Simulation summary

r2SCAN gives Ba2LaCu3O7 (La-123) (P4mm, tetragonal) an average Bader charge of Ba of 1.55 e, an average Bader charge of La of 2.11 e, an average Bader charge of Cu of 1.12 e and an average Bader charge of O of -1.22 e.
r2SCAN+rVV10 predicts that C18H13NO2 (P-1, triclinic) has an average Bader charge of C of 0.15 e, an average Bader charge of H of 0.07 e, an average Bader charge of O of -1.18 e and an average Bader charge of N of -1.31 e.
r2SCAN gives the Ca-Y-Ag compound CaY3Ag4 (P4/mmm, tetragonal) an average Bader charge of Ca of 1.33 e, an average Bader charge of Y of 1.59 e and an average Bader charge of Ag of -1.52 e.
r2SCAN predicts that the magnesium ruthenium phosphide MgRuP (P4/nmm, tetragonal) has an average Bader charge of Mg of 1.61 e, an average Bader charge of Ru of -0.53 e and an average Bader charge of P of -1.08 e.
r2SCAN gives Co6Ga5Al (Cmmm) an average Bader charge of Co of -0.58 e, an average Bader charge of Ga of 0.29 e and an average Bader charge of Al of 1.99 e.
r2SCAN+rVV10 gives C10H10CuN4O6 (P21/c, monoclinic) an average Bader charge of Cu of 1.22 e, an average Bader charge of C of 0.57 e, an average Bader charge of O of -1.24 e, an average Bader charge of N of -0.69 e and an average Bader charge of H of 0.33 e.
r2SCAN predicts that the magnesium platinum silicide Mg4PtSi2 (R-3m, rhombohedral) has an average Bader charge of Mg of 1.55 e, an average Bader charge of Pt of -2.48 e and an average Bader charge of Si of -1.87 e.
r2SCAN+U+rVV10 gives Co(SO4)2 (C2/m, monoclinic) an average Bader charge of Co of 1.71 e, an average Bader charge of S of 3.99 e and an average Bader charge of O of -1.21 e.
r2SCAN gives the Pd-Ag-Zn compound Pd8AgZn2 (C2/m, monoclinic) an average Bader charge of Pd of -0.16 e, an average Bader charge of Ag of 0.14 e and an average Bader charge of Zn of 0.55 e.
r2SCAN gives CuPSe (Pnma, orthorhombic) an average Bader charge of Cu of 0.39 e, an average Bader charge of P of 0.07 e and an average Bader charge of Se of -0.47 e.
r2SCAN gives the Ti-Mo-Ru compound Ti3MoRu (Cmcm, orthorhombic) an average Bader charge of Ti of 1.06 e, an average Bader charge of Mo of -1.20 e and an average Bader charge of Ru of -1.99 e.
r2SCAN gives the Ca-Ni compound Ca3Ni2 (Cmmm, orthorhombic) an average Bader charge of Ca of 1.12 e and an average Bader charge of Ni of -1.37 e.
r2SCAN+rVV10 gives La5Ag2N2 (Ima2) an average Bader charge of La of 1.41 e, an average Bader charge of Ag of -1.72 e and an average Bader charge of N of -1.81 e.
r2SCAN gives the zirconium iridium boride Zr2Ir6B (P4/mmm, tetragonal) an average Bader charge of Zr of 1.91 e, an average Bader charge of Ir of -0.66 e and an average Bader charge of B of 0.16 e.
r2SCAN+rVV10 predicts that the barium neptunium tin sulfide Ba2NpSnS6 (P21/c, monoclinic) has an average Bader charge of Ba of 1.52 e, an average Bader charge of Np of 1.99 e, an average Bader charge of Sn of 1.74 e and an average Bader charge of S of -1.13 e.
r2SCAN predicts that the magnesium titanium nickel antimonide MgTiNi2Sb2 (I-42d, tetragonal) has an average Bader charge of Mg of 1.62 e, an average Bader charge of Ti of 1.41 e, an average Bader charge of Ni of -0.90 e and an average Bader charge of Sb of -0.61 e.
r2SCAN gives the sodium cerium yttrium sulfide Na4CeY3S8 (R-3m, rhombohedral) an average Bader charge of Na of 0.87 e, an average Bader charge of Ce of 1.87 e, an average Bader charge of Y of 2.04 e and an average Bader charge of S of -1.43 e.
r2SCAN+rVV10 predicts that the chromium selenide Cr3Se4 (P-3m1, trigonal) has an average Bader charge of Cr of 1.17 e and an average Bader charge of Se of -0.88 e.
r2SCAN predicts that the scandium copper carbide Sc6CuC4 (Cmcm, orthorhombic) has an average Bader charge of Sc of 1.67 e, an average Bader charge of Cu of -1.39 e and an average Bader charge of C of -2.16 e.
r2SCAN+rVV10 predicts that the bismuth tin telluride BiSn2Te3 (Immm, orthorhombic) has an average Bader charge of Bi of 0.54 e, an average Bader charge of Sn of 0.64 e and an average Bader charge of Te of -0.60 e.
r2SCAN+rVV10 gives Ba3CaTe4 (P2/c) an average Bader charge of Ba of 1.40 e, an average Bader charge of Ca of 1.51 e and an average Bader charge of Te of -1.43 e.
r2SCAN gives the Ti-Ni-Ir compound Ti6Ni5Ir (C2/m, monoclinic) an average Bader charge of Ti of 1.33 e, an average Bader charge of Ni of -1.18 e and an average Bader charge of Ir of -2.05 e.
r2SCAN predicts that the calcium rhodium indium germanide Ca3RhIn3Ge2 (P-62m, hexagonal) has an average Bader charge of Ca of 1.36 e, an average Bader charge of Rh of -1.28 e, an average Bader charge of In of 0.00 e and an average Bader charge of Ge of -1.41 e.
r2SCAN predicts that the lutetium plutonium nitride Lu4PuN5 (I4/mmm, tetragonal) has an average Bader charge of Lu of 1.92 e, an average Bader charge of Pu of 1.76 e and an average Bader charge of N of -1.89 e.